MACE-MPA-0 (machine-learned potential) predicts that trigonal MgSn2Br6 (#162) has a shear modulus (Hill average) of 8.32 GPa, a Young's modulus (Hill average) of 22.71 GPa, an elastic constant C11 of 37.76 GPa, an elastic constant C12 of 25.78 GPa, an elastic constant C13 of 22.40 GPa and an elastic constant C33 of 37.32 GPa. DFT (r2SCAN) predicts that monoclinic ordered Cd0.75Zn0.25Se0.25S0.25Te0.5 (#8) has a shear modulus (Hill average) of 17.15 GPa, a Young's modulus (Hill average) of 46.14 GPa, a highest zone-centre vibration of the computed cell of 252.1 cm⁻¹, an energy of mixing from Cd3ZnSe2Te2 and Cd3ZnS2Te2 in the Cmm2 structure of 0.882 meV/atom, a Poisson's ratio (Hill average) of 0.345 and a longitudinal speed of sound in a polycrystal of 3.647 km/s. PET-OMat-S (machine-learned potential) predicts that rhombohedral ScNbC2 (#166) has a shear modulus (Hill average) of 161.0 GPa, a Young's modulus (Hill average) of 388.5 GPa, an elastic constant C11 of 440.5 GPa, an elastic constant C12 of 107.7 GPa, an elastic constant C13 of 121.2 GPa and an elastic constant C33 of 405.1 GPa. DFT-PBE predicts that monoclinic LiSbS2 (#11) (remark: doubtful) has a shear modulus (Hill average) of 16.88 GPa, a Young's modulus (Hill average) of 41.25 GPa, a Poisson's ratio (Hill average) of 0.222, a longitudinal speed of sound in a polycrystal of 3.597 km/s, a transverse speed of sound in a polycrystal of 2.151 km/s and an elastic Debye temperature of 253.1 K. Stillinger-Weber (force field) gives monoclinic ordered ZnS0.6Te0.4 (#5) a shear modulus (Hill average) of 34.70 GPa and a Young's modulus (Hill average) of 92.05 GPa. DFT-PBE predicts that tetragonal ordered In0.25Ga0.25Al0.5Sb (#115) has a shear modulus (Hill average) of 26.17 GPa, a Young's modulus (Hill average) of 65.76 GPa, an elastic constant C11 of 84.82 GPa and an elastic constant C12 of 17.64 GPa. PET-OMat-S (machine-learned potential) gives monoclinic Ti3Al8 (#12) a shear modulus (Hill average) of 65.87 GPa, a Young's modulus (Hill average) of 162.9 GPa and a highest zone-centre vibration of the computed cell of 336.3 cm⁻¹. DFT-PBEsol gives wurtzite aluminium arsenide a shear modulus (Hill average) of 37.84 GPa, a Young's modulus (Hill average) of 96.67 GPa, an elastic constant C11 of 128.1 GPa, an elastic constant C12 of 50.60 GPa, an elastic constant C13 of 36.83 GPa and an elastic constant C33 of 146.6 GPa. In the lab, AlAs (F-43m) shows a shear modulus of 44 GPa and a Young's modulus of 116 GPa.